{"formula": "amorphous In-Ga-Zn oxide (In:Ga:Zn = 1:3:2)", "case": "O atom (bonded to 2 Ga and 1 Zn at 1.83 to 2.01 Å), defect-free, quenched sample 6", "xc": "r2SCAN", "remark": "such values missed their lab check; a learned potential made the glass", "oxygen-17 quadrupolar coupling C_Q [MHz]": -3.73, "electric field gradient asymmetry parameter": 0.72}
{"formula": "3C-silicon carbide", "sg": "F-43m, #216", "case": "arsenic–vacancy complex (As_Si–V_Si), most stable configuration on the diffusion path", "xc": "HSE06", "remark": "a rival form or path lies close; not checked against measurements", "relaxation volume in charge state 0 [Å3]": -6.1}
{"formula": "clean (111) surface of Pd", "case": "reaction NH3 → NH2* + H* (dissociative adsorption), 1.05 nm² surface cell", "xc": "rev-vdW-DF2//r2SCAN+rVV10", "remark": "not checked against measurements; its electronic state is in doubt", "adsorption energy before reaction (negative if bound) [eV]": -0.98, "overall reaction energy, from the separated reactants to the product [eV]": -0.58}
{"formula": "wurtzite gallium(III) nitride", "case": "sulfur–vacancy complex (S_N–V_Ga), charge state -1, total spin 1/2, approximate point group C1", "xc": "HSE06", "summed spin population Σρ(Ga) [electrons]": -0.01, "summed spin population Σρ(N) [electrons]": 0.98, "summed spin population Σρ(S) [electrons]": 0.02}
{"formula": "the reaction Ni(EtCp)* + H* → Ni* + EtCpH* on Al-terminated NiAl(100)", "case": "EtCpH: 1-ethylcyclopentadiene", "xc": "RPBE//rev-vdW-DF2", "remark": "this method puts whole depositions too far uphill", "reaction energy at infinite separation of the adsorbed species [eV]": 0.42}
{"formula": "unsaturated bond on a Ga atom bonded to three N atoms, close to the interface of SiO2 on the polar faces of Al0.25Ga0.75N", "case": "0.6 Å into the Al0.25Ga0.75N from interface 1, the metal face, (0001), of Al0.25Ga0.75N against SiO2, total charge 0, reaction: among the atoms of Ga-H + H′2, a step that breaks Ga-H and H-H and forms Ga-O and H-H", "xc": "r2SCAN+rVV10", "remark": "one path at one site in one model; the H2 is bound to the site; the products have a lower arrangement; not checked against measurements", "reaction energy ΔE_r (E_FS − E_IS) [eV]": 0.53}
{"formula": "initially bare Al(111), then modified (added F: 7.3 per nm²)", "case": "recoil ejection of F from the surface, kick along the outward normal to the F atom, which has 1 F-Al bond to the surface and is outermost, 0.83 nm² cell at 0 K", "xc": "r2SCAN", "r(F–Al) of the bond to the substrate prior to the kick [Å]": 1.63, "atoms-in-molecules (AIM) charge on the kicked F before the impulse [e]": -0.83, "avg. Bader charge (bonded Al neighbors, pre-kick) [e]": 2.52}
{"formula": "gaseous SePh2", "case": "name: diphenylselenium", "xc": "B2GP-PLYP-D3(BJ)//ωB97X-D3(BJ)", "remark": "not checked against measurements", "first vertical ionization energy [eV]": 7.67, "AIE [eV]": 7.54}
{"formula": "adlayer of OH on Al/Cu-terminated η2-CuAl(001) (axes b < c < a)", "case": "surface cell area 1.23 nm²", "xc": "rev-vdW-DF2", "remark": "not checked against measurements; the surface itself rearranges; may be far too high, as forms that rebuild the surface were set aside", "average formation energy per adsorbate at a coverage of 10.6 nm⁻², relative to gas-phase H2O and H2 [eV]": -1.35}
{"formula": "amorphous indium gallium oxide with an atomic In:Ga ratio of 2:1", "case": "In atom (neighbours O at 2.05, 2.08, 2.16, 2.22 and 2.24 Å; nearest metal Ga at 3.12 Å), undefected host, quenched structure no. 5", "xc": "r2SCAN ΔSCF", "remark": "not checked against measurements; a learned potential made the glass", "In 3d BE shift vs. mean In BE of the defect-free film [eV]": 0.21}
{"formula": "neutral Si–N hydrolysis of SiF3-NHSiH3 (Si3N4 cluster model) in water", "case": "cluster-continuum, 1 added explicit waters, pure H2O, addition–elimination via an adduct", "xc": "LC-ωPBE-D3(BJ)/SMD//B3LYP-D4", "remark": "this method missed its lab check; ωB97M-V's Si-N barriers are far below those from measured etch rates", "largest free energy barrier at 25 °C measured from the reactants or any preceding minimum [kJ/mol]": 55.6, "log₁₀(k_TST/s⁻¹) per bond (pure H₂O, 25 °C)": 3.1}
{"formula": "Mo(N(CH3)2)4 + CH3 → Mo(CH3NCH2)(N(CH3)2)3 + CH4 (gas-phase abstraction)", "xc": "transition-state theory with Eckart tunneling on r2SCAN-D4//ωB97X-D3(BJ)", "remark": "not checked against measurements; overstated, as the saddle lies below the reactants", "log₁₀ of the rate coefficient in cm³ molecule⁻¹ s⁻¹ at 100 °C in the high-pressure limit": -11.1, "log₁₀ of the rate coefficient in cm³ molecule⁻¹ s⁻¹ at 200 °C in the high-pressure limit": -11.7, "log₁₀ of the rate coefficient in cm³ molecule⁻¹ s⁻¹ at 300 °C in the high-pressure limit": -12.1, "log₁₀ of the rate coefficient in cm³ molecule⁻¹ s⁻¹ at 400 °C in the high-pressure limit": -12.3}
{"formula": "CCCC(CF3)O adsorbed on Al/Cu-terminated θ-CuAl2(101)", "xc": "rev-vdW-DF2", "remark": "this method missed its lab check; the surface itself rearranges", "formation energy with CH4(g), H2O(g), HF(g) and H2(g) as reference species [eV]": 8.81}
{"formula": "the fourth intermediate in the aqueous cleavage of the Si-O bond of SiF3-OSn(OH)3 (a cluster model of a silicate of Sn) by H3PO4", "case": "3 further explicit waters, etchant at 1 mol/L, associative path; at this point: adduct", "xc": "B3LYP-D4/C-PCM", "r(Si–O_leaving) [Å]": 1.845}
{"formula": "amorphous In-Ga-Zn-O (In:Ga:Zn = 3:2:1)", "case": "In atom (bonded to 6 O; to 5 O without the defect; 3.08 Å from the defect) at interstitial H (charge -1; as a hydroxyl; nearest metals Zn at 2.2 Å, Zn at 2.4 Å, Zn at 2.5 Å, In at 3.0 Å and In at 3.1 Å)", "xc": "r2SCAN", "remark": "such values missed their lab check, which had only other elements; a learned potential made the glass; the structure isn't a minimum in HSE06; it may ionize in a larger cell; metals trap two of the electrons, and in HSE06 such forms are almost never as stable as charge +1; the sign means little, as η is near 1", "QCC C_Q for In-115 [MHz]": 141, "electric field gradient asymmetry parameter": 0.92}
{"formula": "Si DB (Si_3 back-bonded) near SiO2/Si0.75Ge0.25(001), with Si0.75Ge0.25 strained to Si", "case": "0.8 Å into the Si0.75Ge0.25 from interface 2, total charge 0, reaction: Si-F → bare Si + F in a nearby bond", "xc": "HISS + transition-state theory with a kT/h prefactor", "remark": "one path at one site in one model; the bonds that change differ from those named; not checked against measurements", "log10(forward rate / 1 s⁻¹) at 125 °C": -22.5, "log10(forward rate / 1 s⁻¹) at 400 °C": -7.8}
{"formula": "diamond cubic silicon", "sg": "Fd-3m, #227", "case": "gold–gallium complex (Au_Si–Ga_Si), net magnetization 2 μB (q = 0), 1 μB (q = -1)", "xc": "HSE06", "remark": "the spin is unsure; such values missed their lab check", "E(q = 0, R_eq of q = -1) − E(q = 0, R_eq of q = 0) [eV]": 0.15, "S (q = 0, from the q = -1 geometry)": 9.9, "energy of the effective phonon mode at charge 0, 1D configuration coordinate for the 0/-1 transition [meV]": 15, "E(q = -1, R_eq of q = 0) − E(q = -1, R_eq of q = -1) [eV]": 0.14, "S (q = -1, from the q = 0 geometry)": 9.9, "energy of the effective phonon mode at charge -1, 1D configuration coordinate for the 0/-1 transition [meV]": 15}
{"formula": "hydroxylated α-cristobalite SiO2(101) (single silanols, 4.9 OH/nm²)", "case": "band of the O-H stretch of weakly hydrogen-bonded OH bonded to Si (the lower in wavenumber of 2 such; one mode per cell) at the reacting site before the step Ge-O-H* + HfCl4 → Ge-O-HfCl3* + HCl (earlier: GeCl4 binds at O-H and loses Cl as HCl, then H2O replaces the grafted group's Cl with OH, releasing HCl (three times)), cell area 1.6 nm²", "xc": "PBEsol", "remark": "not checked against measurements", "surface-normal component of the infrared intensity per cell [km/mol]": 14}
{"formula": "Si substituting for Ti at the coincidence interface of C54 TiSi2(001) with Ti-terminated TiN(111)", "case": "a single antisite atom per 1.38 nm², 7:19 in-plane cell ratio, misoriented by 4.2°, TiN strained -3.1%/-3.6%, shortest axis taken as a and longest as c", "xc": "r2SCAN", "remark": "this method missed its lab check; an idealized interface, with no sites tried inside the TiN; the host has moments that may be an artifact; the interface was relaxed in a higher electronic state; may depend strongly on the coverage; the conductor would break within itself first", "per-antisite change in the ideal work of separation (Rice–Wang), TiN fracture surface, negative if embrittling [eV]": -0.50, "areal change in work of separation, antisite atom on the TiN fracture surface [J/m^2]": -0.06}
{"formula": "ruthenium monosilicide", "sg": "Pm-3m, #221", "case": "osmium diffusing by the vacancy mechanism, starting from an Os_Si–V_Si pair, whose minimum-energy arrangement puts Os on the Ru sublattice", "xc": "RPBE on r2SCAN geometries", "remark": "not checked against measurements; activation energies built on it missed their lab check", "migration barrier in all three dimensions [eV]": 1.77, "maximum saddle-point energy of the dopant-moving jumps, with the lowest dopant–vacancy pair as zero [eV]": 1.77}
{"formula": "Mo(C6H6)(CO)3* → Mo(CO)3* + C6H6* on Mo(110) precovered with 11.4 H atoms/nm²", "case": "surface cell area 1.75 nm²", "xc": "harmonic transition-state theory on rev-vdW-DF2", "remark": "this method missed its lab check on clean surfaces' barriers; the surface itself rearranges; only an estimate, as no saddle converged; may be too fast, as any rise to the separated fragments isn't counted", "log10(k_f/s⁻¹) at 200 °C": -32.7, "log10(k_f/s⁻¹) at 300 °C": -24.6, "log10(k_f/s⁻¹) at 400 °C": -18.9, "log10 of the reactive sticking coefficient at 300 °C, neglecting site blocking by the layer": -5.4}
{"formula": "gaseous Cu(acac)(PH3)", "case": "name: (acetylacetonato)(phosphine)copper", "xc": "binary-encounter-Bethe (BEB) theory on Hartree-Fock orbitals with an ωB97M-V threshold", "remark": "not checked against measurements; its ionization threshold is unsure", "total EI cross section (8 eV) [Å²]": 0.0242}
{"formula": "amorphous In-Ga-Zn-O (In:Ga:Zn = 1:4:1)", "case": "Ga atom (bonded to 4 O; 3.09 Å from the defect) at an O vacancy holding one H (charge +1; as H on metal; the missing O was bonded to 1 In, 1 Ga and 2 Zn; nearest metals Zn at 1.9 Å, Zn at 1.9 Å, In at 2.2 Å, Ga at 2.5 Å and Ga at 3.6 Å)", "xc": "r2SCAN", "remark": "not checked against measurements; a learned potential made the glass; without the cell's charged background, about 0.2 eV higher per unit of positive charge; with the core hole its sign may differ", "initial-state chemical shift of the Ga 1s binding energy from its mean in the defect-free film [eV]": 0.06, "Ga 1s binding energy shift in the initial-state approximation, relative to the same atom without the defect [eV]": 0.09}
{"formula": "monoclinic HfO2(001) film with Ti3AlC(001) top and bottom electrodes", "case": "C atom (bonded to 5 Ti at 2.02 to 2.09 Å and 1 Al at 2.07 Å; bonded to the added Al; 2.1 Å into the electrode from the electrode's outer plane) at Al on Ti's site (in the electrode's outer plane) in a stack", "xc": "r2SCAN ΔSCF", "remark": "atoms' shifts narrowly missed their lab check; one small model of the interface; the stack's own moments are left out", "Fermi-level-referenced C 1s binding energy (calibrated with one measured line) [eV]": 282.02, "C 1s binding energy shift with respect to the average peak position within the electrode without the defect [eV]": 0.04}
{"formula": "MoTe2 (2H polytype, P63/mmc) containing 5.4×10²⁰ Ti atoms per cm³ on 4.17% of its Mo lattice sites", "case": "bulk van der Waals crystal, ordered neutral dopants, lattice fixed at undoped-host r2SCAN+rVV10 values, mm2 (C2v) site, without spin-orbit coupling", "xc": "LAK on r2SCAN+rVV10 geometries", "remark": "not checked against measurements; another form is close in energy, and other methods may prefer it", "calculated centre of gravity of the majority-spin impurity band in the band gap above the top of the valence band [eV]": 0.75, "calculated E_bottom(in-gap impurity band, majority spin) − E_V [eV]": 0.57, "calculated majority-spin in-gap impurity band maximum above the valence band edge [eV]": 0.84, "in-gap impurity band filling (majority spin) [%]": 0.0, "fraction of the majority-spin in-gap impurity band localized on Ti [%]": 1, "proportion of the impurity-induced majority-spin gap states on the titanium atom's nearest neighbours [%]": 5}
{"formula": "SiO2 on pseudomorphic Si0.5Ge0.5(001) with the in-plane lattice constant of Si", "case": "Si dangling bond (backed by two Si and one Ge, a centre of the Pb family) near the interface, 0.9 Å into the Si0.5Ge0.5 from interface 1, total charge 0, reaction: Si-F + H2O → Si-OH + HF", "xc": "r2SCAN + transition-state theory with a kT/h prefactor", "remark": "one path at one site in one model; not checked against measurements", "log10 of the ZPE-corrected reverse rate constant in s⁻¹ at 125 °C": 1.9, "log10 of the ZPE-corrected reverse rate constant in s⁻¹ at 400 °C": 6.6}
{"formula": "amorphous Ga-Zn oxide (Ga:Zn = 1:5)", "case": "O atom (bonded to 2 Ga and 1 Zn; 3.69 Å from the defect) at interstitial H (charge -1; as H on metal; nearest metals Zn at 1.8 Å, Zn at 1.8 Å, Zn at 2.6 Å, Zn at 2.8 Å and Zn at 2.8 Å)", "xc": "LAK on r2SCAN geometries", "remark": "such values missed their lab check; a learned potential made the glass; usually not the lowest form at this charge; the sign means little, as η is near 1", "oxygen-17 quadrupolar coupling C_Q [MHz]": 4.83}
{"formula": "monolayer AgScP2Se6 in the CuInP2S6 structure", "case": "P up, relaxed from a polar starting geometry", "xc": "r2SCAN", "remark": "not checked against measurements; it has no polar well", "in-plane lattice parameter a [Å]": 6.499, "thickness between the outermost atomic planes [Å]": 3.51, "electrostatic potential step ΔV (upper minus lower vacuum) [V]": 0.000}
{"formula": "amorphous Ga2O3", "case": "O atom (bonded to 3 Ga at 1.86 to 1.93 Å) (the 2nd highest in coupling of 3 such), defect-free, quenched sample 5", "xc": "HSE06 on r2SCAN geometries", "remark": "such values missed their lab check; a learned potential made the glass", "oxygen-17 quadrupolar coupling C_Q [MHz]": 5.61}
{"formula": "titanium disilicide (110)", "sg": "Cmcm, #63", "case": "C49-type (a < c < b), 17.1 Å thick slab, 1×1 relaxation cell, cut across a 0.70 Å interplanar gap, both faces Ti-terminated, the Si atom at a depth of 0.30 Å beneath the outermost atom", "xc": "r2SCAN", "remark": "r2SCAN probably overstates the clean faces' magnetism", "out-of-plane displacement Δz from the bulk site (positive outward) [Å]": -0.03, "in-plane shift Δr_∥ from the bulk lattice site [Å]": 0.06, "net Bader charge [e]": -0.57, "nearest-neighbor Si-Si distance [Å]": 2.461}
{"formula": "amorphous gallium zinc oxide with an atomic Ga:Zn ratio of 1:2", "case": "Zn atom (bonded to 4 O; to 5 O without the defect; 3.94 Å from the defect) at interstitial H (charge +1; as a hydroxyl; nearest metals Ga at 2.4 Å, Zn at 2.5 Å, Zn at 2.5 Å, Zn at 2.7 Å and Zn at 2.7 Å)", "xc": "r2SCAN", "remark": "not checked against measurements; a learned potential made the glass; includes a lasting rearrangement of the glass; without the cell's charged background, about 0.2 eV higher per unit of positive charge; with the core hole its sign may differ", "initial-state chemical shift of the Zn 1s binding energy from its mean in the defect-free film [eV]": 0.03, "Zn 1s binding energy shift in the initial-state approximation, relative to the same atom without the defect [eV]": -0.06}
{"formula": "RuH2(PF3)2* → RuH2(PF3)* + PF3* on Al/Ru-terminated RuAl(110)", "xc": "harmonic transition-state theory on r2SCAN+rVV10//rev-vdW-DF2", "remark": "the same calculation in rev-vdW-DF2 missed its lab check on barriers; a bond is so stretched that an adsorbate may be little more than its pieces; a ligand is bound by another atom than usual; the slab's lower magnetic state isn't used", "log10(k_f/s⁻¹) at 200 °C": 12.2, "log10(k_f/s⁻¹) at 300 °C": 12.3, "log10(k_f/s⁻¹) at 400 °C": 12.3}